Computed values

rhombohedral potassium silanide (space group R3m) / r²SCAN / formation energy -0.16 eV/atom
monoclinic Ca2AlOsO6 (space group P21/c) / r²SCAN / formation energy -2.63 eV/atom